First-principles data

formula	space group	system	theory	remark	result
orthorhombic Rh3Lu3LiNa2Sb3	Imm2	-	DFT (PBEsol)	-	formation energy -0.64 eV/atom
hexagonal Zn5Mg3Co	P-62m	-	DFT (r2SCAN)	-	density of states within about 0.4 eV of the Fermi level 0.475 states/eV per atom; energy of mixing from CoZn8 and CoMg8 in the P-62m structure -81.28 meV/atom
Pd13Pt2Au18	C2	far pair	DFT (r2SCAN)	doubtful: it includes the strain energy of another functional's geometry	interaction energy of the pair (negative for attraction) 0.043 eV
orthorhombic AlGaNAs(100) surface	Pmn2_1	film thickness 3.5 Å	DFT (r2SCAN)	-	mean distance to the nearest neighbour 1.960 Å; distance between the film's outermost nuclei 2.953 Å; shortest distance between two atoms 1.789 Å
monoclinic Sn4Zn2HgCdSb8	C2	-	DFT (PBEsol)	-	volume 32.8 Å³/atom
orthorhombic InZnZr4C2	Amm2	-	DFT (r2SCAN)	-	theoretical band gap 0.00 eV
Sc4InAl2N7	Cm	neutral Sc vacancy (site 2 of 4), 42-atom cell	vdW-DF	-	theoretical widest gap near the Fermi level 1.388 eV; theoretical gap between filled and empty levels 0.000 eV
Zr6Al2P	P-62m	-	hybrid DFT (HSE06)	-	formation energy -0.71 eV/atom
monoclinic Ga2InP3	P2	Si incorporated on the P sublattice (next to 3 Ga and 1 In), 1 of 12 replaced	hybrid DFT (HSE06)	-	theoretical widest gap near the Fermi level 1.469 eV; theoretical gap between filled and empty levels 0.000 eV
monoclinic Al2CoSi2(010) surface	C2/m	film thickness 7.3 Å	HISS	doubtful: it includes the strain energy of another functional's geometry	surface energy 1.51 J/m2
CoCu2Al2	I4mm	-	DFT (PBEsol)	-	volume 12.1 Å³/atom
tetragonal Rb4CsBr5(110) surface	I4/mmm	film thickness 13.9 Å	hybrid DFT (HSE06)	-	theoretical smallest direct gap 5.252 eV
In5Al2SiSb6	P1	far pair	DFT (r2SCAN)	doubtful: the reference from which the result counts may be unsound	interaction energy of the pair (negative for attraction) 0.119 eV
rhombohedral AcOH	R-3m	-	hybrid DFT (HSE06)	-	theoretical smallest direct gap 4.866 eV
orthorhombic Sr3GeO	Imma	-	DFT (LDA)	-	theoretical band gap 0.00 eV
RuAl2	I4/mmm	Nb substituting for Al, 1 in 18	DFT (r2SCAN)	doubtful: the moment doesn't fit the electron count, so bands are partly filled on this k-mesh	net spin moment of the cell 1.482 μB; largest spin moment on one atom 0.402 μB
CrPS3Te	C2/m	-	r2SCAN+rVV10	-	hole mass (harmonic mean over directions) 0.885 m_e; largest spin moment on one atom 2.891 μB
monoclinic TlKTe5	Cm	neutral native Te interstitial, 28-atom cell, chemical potentials of the pure elements	TM	doubtful: it includes the strain energy of another functional's geometry	formation energy 1.11 eV
rhombohedral Zn2RbBO3Cl2	R32	-	SCAN+rVV10	doubtful: it includes the strain energy of another functional's geometry	formation energy -2.07 eV/atom
tetragonal InNb3(110) surface	P4/mmm	film thickness 12.0 Å	hybrid DFT (HSE06)	-	work function 4.69 eV
tetragonal Ni4ScMg3	P4/mmm	-	DFT (PBEsol)	-	formation energy -0.21 eV/atom
V9Ir	C2/m	(010) surface, 8.4 Å film	hybrid DFT (HSE06)	-	density of states within about 0.2 eV of the Fermi level 0.794 states/eV per atom
ScCrO4	I41/amd	(110) surface, 4.8 Å film	DFT (r2SCAN)	-	largest spin moment on one atom 0.817 μB
rhombohedral Zn3Hg2Se3Te2	R3m	-	DFT (PBEsol)	without LO-TO splitting	highest zone-center phonon frequency 217 cm-1